{"compound": "GaSc3N3As", "space_group": "P3m1, #156", "method": "PET-MAD-S 1.6 (machine-learned potential)", "stiffness matrix element C44 [GPa]": 0.61, "Poisson's ratio ν_H in the Hill approximation": 0.460}
{"compound": "Ti6NbWFe4", "space_group": "I4/mmm, #139", "method": "PET-OMat-S (machine-learned potential)", "stiffness matrix element C44 [GPa]": 68.63, "Poisson's ratio ν_H in the Hill approximation": 0.334, "longitudinal sound velocity v_l (polycrystalline) [km/s]": 5.809, "S-wave velocity of the polycrystalline material [km/s]": 2.899, "Θ_D (elastic) [K]": 399.2}
{"compound": "In3GaTeSe3", "space_group": "R3m", "method": "PET-OMat-S+D3(BJ) (machine-learned potential)", "stiffness matrix element C44 [GPa]": 10.11, "Poisson's ratio ν_H in the Hill approximation": 0.267}
{"compound": "CrCo7", "space_group": "P-6m2, #187", "method": "PBEsol", "remark": "doubtful", "stiffness matrix element C44 [GPa]": 121.4, "Poisson's ratio ν_H in the Hill approximation": 0.261, "longitudinal sound velocity v_l (polycrystalline) [km/s]": 6.669, "S-wave velocity of the polycrystalline material [km/s]": 3.793, "Θ_D (elastic) [K]": 576.6}
{"compound": "GeBi2Sb2Se7", "space_group": "P-3m1, #164", "method": "rVV10", "stiffness matrix element C44 [GPa]": 26.23, "Poisson's ratio ν_H in the Hill approximation": 0.251}
{"compound": "AgCu3Al3", "space_group": "R3m, #160", "method": "MACE-MPA-0 (machine-learned potential)", "stiffness matrix element C44 [GPa]": 36.49, "Poisson's ratio ν_H in the Hill approximation": 0.348, "longitudinal sound velocity v_l (polycrystalline) [km/s]": 4.879, "S-wave velocity of the polycrystalline material [km/s]": 2.357, "Θ_D (elastic) [K]": 323.3}
{"compound": "LaW2SiGeC", "space_group": "P4mm, #99", "method": "PET-OMat-S (machine-learned potential)", "stiffness matrix element C44 [GPa]": 74.21, "Poisson's ratio ν_H in the Hill approximation": 0.265, "longitudinal sound velocity v_l (polycrystalline) [km/s]": 5.192, "S-wave velocity of the polycrystalline material [km/s]": 2.936, "Θ_D (elastic) [K]": 378.6}
{"compound": "BaY2Se3", "space_group": "P-3m1", "system": "P-3m1 order", "method": "SevenNet-0 (machine-learned potential)", "stiffness matrix element C44 [GPa]": 32.32, "Γ-point frequency of the computational cell's topmost phonon branch [1/cm]": 172.7, "total-energy difference E − E(ordered C2/m) [meV/atom]": -6.470, "Poisson's ratio ν_H in the Hill approximation": 0.338, "longitudinal sound velocity v_l (polycrystalline) [km/s]": 3.847, "S-wave velocity of the polycrystalline material [km/s]": 1.902}
{"compound": "V2CTe", "space_group": "P6_3/mmc, #194", "method": "PET-MAD-S 1.6 (machine-learned potential)", "stiffness matrix element C44 [GPa]": 69.33, "Poisson's ratio ν_H in the Hill approximation": 0.298, "longitudinal sound velocity v_l (polycrystalline) [km/s]": 5.918, "S-wave velocity of the polycrystalline material [km/s]": 3.173, "Θ_D (elastic) [K]": 438.1}
{"compound": "Ba8LaYN10", "space_group": "P4, #75", "method": "MACE-MPA-0 (machine-learned potential)", "stiffness matrix element C44 [GPa]": 22.11, "Poisson's ratio ν_H in the Hill approximation": 0.294, "longitudinal sound velocity v_l (polycrystalline) [km/s]": 3.569, "S-wave velocity of the polycrystalline material [km/s]": 1.928, "Θ_D (elastic) [K]": 228.1}
{"compound": "MgIn4Sb4S", "space_group": "R3m", "method": "PET-OMat-S (machine-learned potential)", "stiffness matrix element C44 [GPa]": 13.48, "Poisson's ratio ν_H in the Hill approximation": 0.314, "longitudinal sound velocity v_l (polycrystalline) [km/s]": 3.482, "S-wave velocity of the polycrystalline material [km/s]": 1.814, "Θ_D (elastic) [K]": 186.3}
{"compound": "Y4Au3Zn", "space_group": "P4/mmm, #123", "method": "PET-OMAD-S (machine-learned potential)", "stiffness matrix element C44 [GPa]": 38.85, "Poisson's ratio ν_H in the Hill approximation": 0.314, "longitudinal sound velocity v_l (polycrystalline) [km/s]": 3.634, "S-wave velocity of the polycrystalline material [km/s]": 1.892, "Θ_D (elastic) [K]": 224.2}